{"formula": "FeIr4ZnGa2", "sg": "P4/mmm", "xc": "r2SCAN", "density of states within about 0.4 eV of the Fermi level [states/eV per atom]": 0.202, "spin polarisation near the Fermi level [%]": 13.27, "largest spin moment on one atom [μB]": 3.441}
{"formula": "Pd2BaP", "sg": "#141", "xc": "N12", "density of states within about 0.4 eV of the Fermi level [states/eV per atom]": 0.396}